Computed values

## beta-Ga2O3 (010) (clean surface), surface Ga atom (bonded to 3 O, and to C of the adsorbate; 0.1 Å above the adsorbate-free surface's top heavy atom; one of 2 alike) beside reacted AlMe3 (split into C2H6Al (on Ga and O) and CH3 (on Ga)), coverage 0.73 × 10¹⁴ cm⁻²
r²SCAN+rVV10 results
remark: the surface is metastable, as it has a lower form; other products may be lower
minimum Ga–O bond length: 1.86 angstrom
longest Ga-O bond distance: 1.95 angstrom
Ga–C bond length to the adsorbate: 1.95 angstrom

## zinc blende ZnSe (F-43m), Pd_i
DD-RSH-CAM results
remark: a lower state may be missing; a further charge may be stable; this method missed its lab check
maximum stable charge state: 1 e
lowest stable net charge: 0.00 e

## fluorinated monoclinic HfO2(-111), with 18.3 F per nm², O atom (bonded to H and O, and to Hf of the surface; donating an H bond to F) of intact adsorbed H2O2, coverage 0.76 per nm²
r²SCAN ΔSCF on r²SCAN+rVV10 geometries results
remark: not checked against measurements; the surface is metastable, as it has a lower form; a bond of the surface opens; less sure, as electrons probably drifted into a level that the hole pulls down
O 1s core-level shift (CLS) referenced to the O with H and O as bonded neighbors in isolated gas-phase H2O2: 0.64 eV
ΔEFS(O 1s) relative to O bonded to H and O in gas-phase H2O2: -2.11 eV

## step CH3CH2OH* → CH2CH2OH* + H* on COD-precovered Ru(0001) (1.3 COD/nm²), 1.59 nm² cell, cod: 1,5-cyclooctadiene
optB88-vdW//rev-vdW-DF2 results
remark: the same calculation in rev-vdW-DF2 missed its lab check on clean surfaces' barriers; any barrier to entering the layer is left out
Ea,app (from the gas-phase reactant): 0.08 eV

## HfO2/SiO2/Si0.75Ge0.25(001) (channel strained to Si), Si atom (bonded to 1 O at 1.68 Å, 1 N at 1.70 Å, 1 Si at 2.31 Å and 1 Ge at 2.33 Å; bonded to the added N; 0.7 Å into the Si0.75Ge0.25 from the Si0.75Ge0.25/SiO2 interface at the channel's upper face) at a Si dangling bond (backed by one Ge, one O and one Si) with added NH2 (charge 0; 0.3 Å into the amorphous SiO2 from the Si0.75Ge0.25/SiO2 interface at the channel's upper face) in a stack
HSE06 ΔSCF results
remark: atoms' shifts narrowly missed their lab check; one small model of the interface; the alloy is an ordered stand-in; the frozen core made Si's shifts 12% too large in test molecules
shift in the silicon 2p core-electron binding energy from its mean inside the pristine Si0.75Ge0.25: 1.09 eV

## a-ZrO2-coated a-Al2O3, O atom (bonded to 3 Zr at 1.99 to 2.24 Å; 2.4 Å from the defect's centre; 0.7 Å into the amorphous ZrO2 from the interface) at an O vacancy (charge -1; spin moment 1 μB; 1.9 Å into the amorphous ZrO2 from the interface) in a stack
HSE06 ΔSCF results
remark: atoms' shifts narrowly missed their lab check; one small model of the interface; the mean of any spin-split line
O 1s chemical shift from the average binding energy in the bulk-like region of the amorphous ZrO2 in the absence of the defect: -0.12 eV

## bare Co(0001), surface Co atom (bonded to 9 Co, and to O of the adsorbate; 0.1 Å above the adsorbate-free surface's top heavy atom; one of 3 alike) beside the adsorbed product of the step MoO2Cl2 → MoO2Cl* + Cl*, coverage 1.19 per nm²
r²SCAN ΔSCF on r²SCAN+rVV10 geometries results
remark: its lab check passed, but had no case like this; the product may have lower forms; about the mean of a spin-split line
Co 2p3/2 chemical shift referenced to the substrate's own Co 2p3/2 line: -0.09 eV
Co 2p3/2 BE shift from the substrate line (initial-state part only): -0.12 eV
Co 2p3/2 XPS shift due to final-state effects, measured from the substrate's own peak: 0.03 eV

## alpha-AlF3, Se_F, using elemental reference phases for the atomic chemical potentials
HSE06 results
remark: not checked against measurements
charge-state -1 formation energy (EF at the VB maximum): 14.58 eV

## short-circuited Au(110)/Pca2_1-Hf0.5Zr0.5O2(001)/Au(110) heterostructure, ferroelectric: ordered alloy, 8 cation layers, single domain, electrodes: FCC Au strained to the ferroelectric, interfaces: abrupt, polarization reference: cubic fluorite
LDA on r²SCAN+rVV10 geometries results
remark: the same calculation in HSE06 missed its lab check; the electrode is strained by up to 6.0%; an electrode reconstructed
Schottky barrier for electrons ΦBn (P away from the contact): 2.66 eV
conduction-band offset from the electrode Fermi level (P toward the interface): 2.71 eV
φBp at the interface where P points from the electrode into the film: 1.40 eV
hole Schottky barrier height with polarization pointing toward the interface: 1.34 eV

## hydroxylated wurtzite ZnO(0001), with 5.6 bridging OH per nm², surface Zn atom (bonded to 3 O, and to C of the adsorbate; 1.1 Å below the adsorbate-free surface's top heavy atom) beside intact adsorbed C2H4, coverage 0.92 per nm²
r²SCAN on r²SCAN+rVV10 geometries results
remark: the slab has an unscreened polarization field; a bond of the surface opens
ground-state Bader charge of Zn: 1.10 e
Q_Bader of Zn (final state, incl. core-hole charge): 1.68 e

## bare Ni(111), ordered monolayer of the phosphonic acid C12H27O3P (R-PO(OH)2 → RPO3H* + ½ H2, R = dodecyl), 3.85 molecules per nm², 1 per cell
r²SCAN+rVV10 on rev-vdW-DF2 geometries results
remark: not checked against measurements; uncertain by about 0.2 μB
spin moment of the ferromagnetic slab after coating minus that before: 0.2 μB per molecule

## amorphous In-Ga-Zn oxide (In:Ga:Zn = 1:2:1), In atom (bonded to 5 O; 3.99 Å from the defect) at an O vacancy (charge 0; the missing O was bonded to 1 In, 1 Ga and 1 Zn; nearest metals Ga at 1.7 Å, In at 1.8 Å, Zn at 1.9 Å, Ga at 3.7 Å and In at 4.0 Å)
LAK on r²SCAN geometries results
remark: such values missed their lab check, which had only other elements; a learned potential made the glass
QCC C_Q for In-115: -242 MHz